compound & space group & case & method & remark & strain energy [meV atom⁻¹] & average in-plane normal stress (+ tensile, − compressive) [GPa] \\
\hline
TaCo & Pm-3m, No. 221 & -3% biaxial strain in the (001) plane & PET-OMat-S (machine-learned potential) & not the ground state & 12.97 & -4.527 \\